1. pristine monoclinic HfO2(001), N atom (in C3H10NSi; bonded to H and Si, and to 2 Hf of the surface) of reacted SiMe3(NHSiMe3) (split into C3H10NSi (on Hf) and C3H9Si (on O)), coverage 0.95 per nm²: r2SCAN on r2SCAN+rVV10 geometries (remark: the surface is metastable, as it has a lower form; other products may be lower) Bader charge of N (ground state) -1.79 e, Bader charge of N (with the core hole, counting its charge) -1.46 e, adsorbate's gain of Bader electrons with the core hole (which overstates the charge transfer) 0.27
2. wurtzite AlN (P63mc), Ga on Al's site next to a vacancy of Al, charge -3, atom: N with 3 Al at 1.78 to 1.80 Å, 2.1 Å from the defect: DFT (r2SCAN) Bader charge of N (ground state) -2.34 e, change in the Bader charge of N (from the perfect crystal) 0.07 e
3. clean β-Si3N4(10-10) surface, surface N atom (bonded to 3 Si; 2.0 Å below the adsorbate-free surface's top heavy atom; N-Si 1.74 to 1.76 Å) beside intact adsorbed aniline, coverage 0.76 per nm²: r2SCAN on r2SCAN+rVV10 geometries (remark: at best metastable, as a reacted form is lower; a bond of the surface opens) Bader charge of N (ground state) -2.32 e, Bader charge of N (with the core hole, counting its charge) -1.74 e
4. clean Ge(100)-p(2×2) with buckled dimers, N atom (in C2H6N; bonded to 2 C, and to Ge of the surface) of the adsorbed product of the step ZrCp(NMe2)3 → Zr(C5H5)(NMe2)2* + NMe2*, coverage 0.78 per nm²: r2SCAN on r2SCAN+rVV10 geometries (remark: the product may have lower forms) Bader charge of N (ground state) -1.25 e, Bader charge of N (with the core hole, counting its charge) -1.19 e, adsorbate's gain of Bader electrons with the core hole (which overstates the charge transfer) 0.30